formula, symmetry, case, theory, surface energy γ [J/m²]
CaBiZnVO6, "Ama2, #40", (122) slab, r²SCAN, 0.63